DFT results

We ran r²SCAN+rVV10 + harmonic transition-state theory on rescaled r²SCAN geometries and vibrations on S migration by the interstitial mechanism in NiSi (space group Pnma) (at rest S takes a site of Ni and pushes that atom out, in the fastest direction, along [010], under 1 bar each of H2S and H2, as if the solution stayed dilute and no compound formed) (remark: not checked against measurements; the small cell strains the saddle, raising its energy; the barrier within one plane is at rougher settings; one saddle of the network is mostly a move of host atoms, with an assumed prefactor; an unconverged hop may be higher; a lower path may have been missed) and found that its log10 of the permeability in atoms/(m s) (100 °C) is -48.8, its log10 of the permeability in atoms/(m s) (400 °C) is -18.5 and its log10 of the permeability in atoms/(m s) (800 °C) is -4.3.

We ran r²SCAN+rVV10 + harmonic transition-state theory on rescaled r²SCAN geometries and vibrations on H migration by the interstitial mechanism in IrO2 (space group P42/mnm) (no tunneling, in the fastest direction, along [001], under 1 bar of H2, as if the solution stayed dilute and no compound formed) (remark: not checked against measurements) and found that its log10 of the permeability in atoms/(m s) (100 °C) is 6.6, its log10 of the permeability in atoms/(m s) (400 °C) is 12.4 and its log10 of the permeability in atoms/(m s) (800 °C) is 15.1.

We ran r²SCAN + harmonic transition-state theory on interstitial fluorine (F(i)) diffusion in Rh (space group Fm-3m) (at 1 bar F2, assuming a dilute solution and no compound formation) (remark: not checked against measurements) and found that its log10 of the permeability in atoms/(m s) (100 °C) is -28.4, its log10 of the permeability in atoms/(m s) (400 °C) is -7.8 and its log10 of the permeability in atoms/(m s) (800 °C) is 1.7.

We ran PBEsol + harmonic transition-state theory on rescaled r²SCAN geometries and vibrations on interstitial fluorine (F(i)) diffusion in TiAlN2 (space group I41/amd) (F on the N site with that atom kicked out in the ground state, along the fastest diffusion direction, [001], at 1 bar F2, assuming a dilute solution and no compound formation) (remark: not checked against measurements; reaching this path from the most stable site may cost more) and found that its log10 of the permeability in atoms/(m s) (100 °C) is -24.3, its log10 of the permeability in atoms/(m s) (400 °C) is -5.9 and its log10 of the permeability in atoms/(m s) (800 °C) is 2.8.

We ran RPBE + harmonic transition-state theory on rescaled r²SCAN geometries and vibrations on interstitial hydrogen (H(i)) diffusion in TaC (space group Fm-3m) (tunneling neglected, 1 bar H2, assuming a dilute solution and no compound formation) (remark: not checked against measurements) and found that its log10 of the permeability in atoms/(m s) (100 °C) is -16.1, its log10 of the permeability in atoms/(m s) (400 °C) is -0.3 and its log10 of the permeability in atoms/(m s) (800 °C) is 7.1.

We ran r²SCAN+rVV10 + harmonic transition-state theory on rescaled r²SCAN geometries and vibrations on interstitial boron (B(i)) diffusion in OsAl (space group Pm-3m) (in 1 bar B2H6 + 1 bar H2, dilute limit assumed, compound phases excluded) (remark: not checked against measurements; beyond the dilute limit, so only a formal value) and found that its log10 of the permeability in atoms/(m s) (400 °C) is 8.2 and its log10 of the permeability in atoms/(m s) (800 °C) is 15.9.

When interstitial hydrogen (H(i)) diffusion in Zr (space group P63/mmc) (tunneling neglected, fastest direction, almost isotropic, at 1 bar H2, assuming a dilute solution and no compound formation) is calculated with r²SCAN + harmonic transition-state theory (remark: this method missed its lab check on activation energies; beyond the dilute limit, so only a formal value), the log10 of the permeability in atoms/(m s) (100 °C) is 20.1, the log10 of the permeability in atoms/(m s) (400 °C) is 19.8 and the log10 of the permeability in atoms/(m s) (800 °C) is 19.7.

We ran r²SCAN+rVV10 + harmonic transition-state theory on rescaled r²SCAN geometries and vibrations on interstitial oxygen (O(i)) diffusion in NiAl (space group Pm-3m) (at 1 bar O2, assuming a dilute solution and no compound formation) (remark: not checked against measurements; rough, as the barrier is comparable to kT; beyond the dilute limit, so only a formal value) and found that its log10 of the permeability in atoms/(m s) (100 °C) is 25.3, its log10 of the permeability in atoms/(m s) (400 °C) is 21.9 and its log10 of the permeability in atoms/(m s) (800 °C) is 20.3.

We ran RPBE + harmonic transition-state theory on rescaled r²SCAN geometries and vibrations on interstitial nitrogen (N(i)) diffusion in W (space group Im-3m) (at 1 bar N2, assuming a dilute solution and no compound formation) (remark: the same calculation in r2SCAN missed its lab check on diffusivities) and found that its log10 of the permeability in atoms/(m s) (100 °C) is -16.1, its log10 of the permeability in atoms/(m s) (400 °C) is -0.9 and its log10 of the permeability in atoms/(m s) (800 °C) is 6.2.

When interstitial hydrogen (H(i)) diffusion in Pt (space group Fm-3m) (tunneling neglected, 1 bar H2, assuming a dilute solution and no compound formation) is calculated with PBEsol + harmonic transition-state theory on rescaled r²SCAN geometries and vibrations (remark: the same calculation in r2SCAN missed its lab check on activation energies; run without spin, though r2SCAN would give the crystal moments; rough, as the barrier is comparable to kT), the log10 of the permeability in atoms/(m s) (100 °C) is 11.9, the log10 of the permeability in atoms/(m s) (400 °C) is 15.2 and the log10 of the permeability in atoms/(m s) (800 °C) is 16.8.

We ran r²SCAN + harmonic transition-state theory on interstitial fluorine (F(i)) diffusion in Ti (space group P63/mmc) (fastest diffusion direction, nearly isotropic, p(HF) = p(H2) = 1 bar, assuming a dilute solution and no compound formation) (remark: not checked against measurements; beyond the dilute limit, so only a formal value) and found that its log10 of the permeability in atoms/(m s) (100 °C) is 13.6, its log10 of the permeability in atoms/(m s) (400 °C) is 15.7 and its log10 of the permeability in atoms/(m s) (800 °C) is 16.8.

When interstitial bromine (Br(i)) diffusion in Ru (space group P63/mmc) (along the fastest axis, which lies in the (001) plane, Br2 pressure of 1 bar, dilute-solution approximation, ignoring compound phases) is calculated with RPBE + harmonic transition-state theory on rescaled r²SCAN geometries and vibrations (remark: not checked against measurements; the small cell strains the interstitial, raising its energy; the small cell strains the saddle, raising its energy), the log10 of the permeability in atoms/(m s) (100 °C) is -117.3, the log10 of the permeability in atoms/(m s) (400 °C) is -57.4 and the log10 of the permeability in atoms/(m s) (800 °C) is -29.6.

We ran PBEsol + harmonic transition-state theory on rescaled r²SCAN geometries and vibrations on interstitial sulfur (S(i)) diffusion in CoAl (space group Pm-3m) (at 1 bar S2, assuming a dilute solution and no compound formation) (remark: not checked against measurements; run without spin, though r2SCAN would give the crystal moments; the small cell strains the interstitial, raising its energy; the small cell strains the saddle, raising its energy) and found that its log10 of the permeability in atoms/(m s) (100 °C) is -49.5, its log10 of the permeability in atoms/(m s) (400 °C) is -19.6 and its log10 of the permeability in atoms/(m s) (800 °C) is -5.8.

We ran RPBE + harmonic transition-state theory on rescaled r²SCAN geometries and vibrations on Br migration by the interstitial mechanism in Mo (space group Im-3m) (under 1 bar of Br2, as if the solution stayed dilute and no compound formed) (remark: not checked against measurements; the small cell strains the interstitial, raising its energy; the small cell strains the saddle, raising its energy; rough, as the barrier is comparable to kT) and found that its log10 of the permeability in atoms/(m s) (100 °C) is -99.1, its log10 of the permeability in atoms/(m s) (400 °C) is -47.4 and its log10 of the permeability in atoms/(m s) (800 °C) is -23.4.

When interstitial helium (He(i)) diffusion in Ir (space group Fm-3m) (exposed to helium at 1 bar, assuming the solute remains dilute and no compound precipitates) is calculated with r²SCAN+rVV10 + harmonic transition-state theory on rescaled r²SCAN geometries and vibrations (remark: not checked against measurements), the log10 of the permeability in atoms/(m s) (100 °C) is -76.9, the log10 of the permeability in atoms/(m s) (400 °C) is -35.3 and the log10 of the permeability in atoms/(m s) (800 °C) is -16.1.

When interstitial carbon (C(i)) diffusion in Pd (space group Fm-3m) (in 1 bar CH4 + 1 bar H2, dilute limit assumed, compound phases excluded) is calculated with r²SCAN+rVV10 + harmonic transition-state theory on rescaled r²SCAN geometries and vibrations (remark: the same calculation in r2SCAN missed its lab check on diffusivities; run without spin, though r2SCAN would give the crystal moments), the log10 of the permeability in atoms/(m s) (100 °C) is -5.8 and the log10 of the permeability in atoms/(m s) (400 °C) is 9.2.

When interstitial carbon (C(i)) diffusion in Ta (space group Im-3m) (in 1 bar CH4 + 1 bar H2, dilute limit assumed, compound phases excluded) is calculated with r²SCAN+rVV10 + harmonic transition-state theory on rescaled r²SCAN geometries and vibrations (remark: the same calculation in r2SCAN missed its lab check on diffusivities; beyond the dilute limit, so only a formal value), the log10 of the permeability in atoms/(m s) (100 °C) is 12.4, the log10 of the permeability in atoms/(m s) (400 °C) is 19.2 and the log10 of the permeability in atoms/(m s) (800 °C) is 22.7.

We ran PBEsol + harmonic transition-state theory on rescaled r²SCAN geometries and vibrations on interstitial boron (B(i)) diffusion in TiSi (space group Pnma) (along the [010] axis of most rapid transport, exposed to B2H6 and H2 at 1 bar each, treated as a dilute solid solution with no compound precipitation) (remark: not checked against measurements) and found that its log10 of the permeability in atoms/(m s) (100 °C) is -13.3 and its log10 of the permeability in atoms/(m s) (400 °C) is 4.7.

We ran r²SCAN + harmonic transition-state theory on interstitial fluorine (F(i)) diffusion in Ru2Al3 (space group I4/mmm) (along the fastest axis, which lies in the (001) plane, F2 pressure of 1 bar, dilute-solution approximation, ignoring compound phases) (remark: not checked against measurements; the barrier differs much at the rougher settings that chose the path) and found that its log10 of the permeability in atoms/(m s) (800 °C) is 16.4.

We ran RPBE + harmonic transition-state theory on rescaled r²SCAN geometries and vibrations on interstitial chlorine (Cl(i)) diffusion in TiSi2 (space group Fddd) (HCl and H2 both at 1 bar, dilute solution assumed and compound formation excluded, fastest-direction component, along [001] with a the short axis and c the long axis, host Si pushed off its site and replaced by Cl in the equilibrium geometry) (remark: not checked against measurements) and found that its log10 of the permeability in atoms/(m s) (100 °C) is -61.3, its log10 of the permeability in atoms/(m s) (400 °C) is -26.6 and its log10 of the permeability in atoms/(m s) (800 °C) is -10.5.